Calculated properties

ZnCdHg3S2Te3 (Pm), +1% biaxial strain in the (001) plane | MACE-MPA-0 (machine-learned potential) | strain energy: 1.466 meV per atom | direction-averaged in-plane stress σip (positive for tension): 0.742 GPa